bare (001) face of TiSi2 in the C54 structure (Strukturbericht notation), reaction Mo(MeCp)(CO)2(NO) → O* + C8H7MoNO2* (Mo(MeCp)(CO)2(NO) = dicarbonyl(methylcyclopentadienyl)(nitrosyl)molybdenum), 1.57 nm² cell, gas at 10 Pa by transition-state theory on rev-vdW-DF2//r2SCAN+rVV10 (remark: this method missed its lab check on sticking probabilities; other bonds change too; the adsorbed molecule has a nearly broken bond; the slab has a lower form) -> log10 of the net turnover frequency in s⁻¹ at 150 °C, neglecting competing reactions 4.2, log10 of the net turnover frequency in s⁻¹ at 250 °C, neglecting competing reactions 4.2, log10 of the net turnover frequency in s⁻¹ at 350 °C, neglecting competing reactions 4.1, log10 of the net turnover frequency in s⁻¹ at 450 °C, neglecting competing reactions 4.1
amorphous SiO2 with 4.1 OH per nm², reaction WF6 → WF5* + F* (opening one of the surface's Si-O bonds), 1.45 nm² cell, gas at 10 Pa by transition-state theory on optB88-vdW//r2SCAN+rVV10 (remark: r2SCAN+rVV10 missed its lab check on sticking probabilities; one patch of a glass that a learned potential made; the product can fall back, so it assumes a further step that takes 1 s; the slab has a lower form; with estimated vibrations) -> log10 of the net turnover frequency in s⁻¹ at 150 °C, neglecting competing reactions -5.8, log10 of the net turnover frequency in s⁻¹ at 250 °C, neglecting competing reactions -5.0, log10 of the net turnover frequency in s⁻¹ at 350 °C, neglecting competing reactions -5.6, log10 of the net turnover frequency in s⁻¹ at 450 °C, neglecting competing reactions -6.7
bare (110) face of tungsten, reaction Hf(OtBu)4 → C16H35HfO4* + H* (by C-H scission; Hf(OtBu)4 = tetrakis(tert-butoxo)hafnium) at a full inhibitor layer of butanethiol (bound by BuSH → C4H9* + S* + ½ H2; 2.7 per nm²), less one molecule per cell,, 1.48 nm² cell, gas at 10 Pa by transition-state theory on optB88-vdW//r2SCAN+rVV10 (remark: not checked against measurements; assumes that the H is carried off; with estimated vibrations) -> log10 of the net turnover frequency in s⁻¹ at 150 °C, neglecting competing reactions 2.1, log10 of the net turnover frequency in s⁻¹ at 250 °C, neglecting competing reactions 0.7, log10 of the net turnover frequency in s⁻¹ at 350 °C, neglecting competing reactions -0.6
bare (0001) face of ruthenium, reaction RuCp2 → C10H9Ru* + H* (by C-H scission; RuCp2 = bis(cyclopentadienyl)ruthenium) at a full inhibitor layer of bis(dimethylamino)dimethylsilane (bound by SiMe2(NMe2)2 → SiC6H17N2* + ½ H2; 1.9 per nm²), 1.57 nm² cell, gas at 10 Pa by transition-state theory on rev-vdW-DF2//r2SCAN+rVV10 (remark: not checked against measurements; an unconfirmed saddle; assumes that the H is carried off; the inhibitors move aside, over an unknown barrier; with estimated vibrations) -> log10 of the net turnover frequency in s⁻¹ at 150 °C, neglecting competing reactions -8.4, log10 of the net turnover frequency in s⁻¹ at 250 °C, neglecting competing reactions -6.9, log10 of the net turnover frequency in s⁻¹ at 350 °C, neglecting competing reactions -5.8
aminated (001) surface of monoclinic HfO2 with bridging NH2 and OH densities of 3.8 and 3.8 nm⁻², respectively, reaction SiMe3(NMe2) → SiMe3* + NMe2* (SiMe3(NMe2) = (dimethylamino)trimethylsilane), 1.06 nm² cell, gas at 10 Pa by transition-state theory on r2SCAN+rVV10 (remark: this method missed its lab check on sticking probabilities; the product can fall back, so it assumes a further step that takes 1 s; the slab has a lower form; with estimated vibrations) -> log10 of the net turnover frequency in s⁻¹ at 150 °C, neglecting competing reactions -16.8, log10 of the net turnover frequency in s⁻¹ at 250 °C, neglecting competing reactions -16.6, log10 of the net turnover frequency in s⁻¹ at 350 °C, neglecting competing reactions -16.4, log10 of the net turnover frequency in s⁻¹ at 450 °C, neglecting competing reactions -16.3
amorphous Al2O3 with 7.2 OH/nm², reaction C2H3O2* + H2 → AcOH + H* at a full inhibitor layer of acetic acid (bound by AcOH + OH* → C2H3O2* + H2O; 5.4 per nm²), 1.11 nm² cell, gas at 10 Pa by transition-state theory on rev-vdW-DF2//r2SCAN+rVV10 (remark: r2SCAN+rVV10 missed its lab check on layers' densities and losses; one patch of a glass that a learned potential made; the loss may only thin the layer; the reference surface relaxed to a lower form; the slab has a lower form) -> log10 of the net turnover frequency in s⁻¹ at 150 °C, neglecting competing reactions -14.1, log10 of the net turnover frequency in s⁻¹ at 250 °C, neglecting competing reactions -10.7, log10 of the net turnover frequency in s⁻¹ at 350 °C, neglecting competing reactions -8.6, log10 of the net turnover frequency in s⁻¹ at 450 °C, neglecting competing reactions -7.0
bare (111) face of copper, reaction Ru(EtCp)2 → C14H17Ru* + H* (by C-H scission; Ru(EtCp)2 = bis(ethylcyclopentadienyl)ruthenium), 0.88 nm² cell, gas at 10 Pa by transition-state theory on rev-vdW-DF2//r2SCAN+rVV10 (remark: this method missed its lab check on sticking probabilities; assumes that the H is carried off; crowded by its periodic images; with estimated vibrations) -> log10 of the net turnover frequency in s⁻¹ at 150 °C, neglecting competing reactions -2.8, log10 of the net turnover frequency in s⁻¹ at 250 °C, neglecting competing reactions -2.4, log10 of the net turnover frequency in s⁻¹ at 350 °C, neglecting competing reactions -2.1, log10 of the net turnover frequency in s⁻¹ at 450 °C, neglecting competing reactions -1.8
amorphous Ta2O5 with 4.7 OH/nm², reaction O-[C4H12NSi]* + MoO2Cl2 → O-MoO2Cl* + [C4H12NSi]Cl at a full inhibitor layer of bis(dimethylamino)dimethylsilane (bound by SiMe2(NMe2)2 + H* → SiC4H12N* + C2H7N; 3.1 per nm²), less one molecule per cell,, 1.27 nm² cell, gas at 10 Pa by transition-state theory on HSE06-D3(BJ)//r2SCAN+rVV10 (remark: not checked against measurements; one patch of a glass that a learned potential made; the slab has a lower form; with estimated vibrations) -> log10 of the net turnover frequency in s⁻¹ at 250 °C, neglecting competing reactions -10.3, log10 of the net turnover frequency in s⁻¹ at 400 °C, neglecting competing reactions -8.2, log10 of the net turnover frequency in s⁻¹ at 550 °C, neglecting competing reactions -6.8